compound & case & theory & remark & ε$_{xx}$^∞ (x ⊥ c) & ε∞ (E ∥ c) \\
\hline
wurtzite AlN with Y on 16.7% of the cation sites & (0001) film at +2% biaxial strain, one quasi-random Al40Y8N48 cell & PBEsol & the same calculation in r2SCAN+rVV10 missed its lab check & 5.18 & 5.35 \\
As-doped wurtzite GaN (8.33% anion substitution) & fully relaxed Ga$_{48}$N$_{44}$As$_{4}$ supercell & HSE06 & the same calculation in r2SCAN+rVV10 missed its lab check & 5.64 & 5.96 \\
wurtzite AlN with Zn on 8.33% of the cation sites and Si on 8.33% of the cation sites & (0001) film at -2% biaxial strain, one quasi-random Al40Zn4Si4N48 cell & r²SCAN+rVV10 & this method missed its lab check & 4.28 & 4.55 \\
wz-AlN:Zn,Ta with 8.33% Zn and 4.17% Ta as percentages of all cation sites & zero stress, one Al$_{42}$Zn$_{4}$Ta$_{2}$N$_{48}$ special quasirandom structure (SQS) & PBEsol & the same calculation in r2SCAN+rVV10 missed its lab check & 4.91 & 5.15 \\
wurtzite AlN with Er on 41.7% of the cation sites & stress-free, one quasi-random Al28Er20N48 cell & PBEsol & the same calculation in r2SCAN+rVV10 missed its lab check & 5.80 & 5.97 \\
wurtzite-type ZnO containing Y at 8.33% of cation sites and charge-balancing cation vacancies at 4.17% of cation sites & zero stress, one Zn$_{42}$Y$_{4}$O$_{48}$ special quasirandom structure (SQS) & LDA & the same calculation in r2SCAN+rVV10 missed its lab check & 4.74 & 4.81 \\
wurtzite AlN with Mg on 8.33% of the cation sites and Zr on 8.33% of the cation sites & stress-free, one quasi-random Al40Mg4Zr4N48 cell & r²SCAN+rVV10 & this method missed its lab check & 4.57 & 4.82 \\
wz-AlN:B,Gd with 16.7% B and 16.7% Gd as percentages of all cation sites & zero stress, one Al$_{32}$B$_{8}$Gd$_{8}$N$_{48}$ special quasirandom structure (SQS) & r2SCAN & the same calculation in r2SCAN+rVV10 missed its lab check & 5.04 & 5.11 \\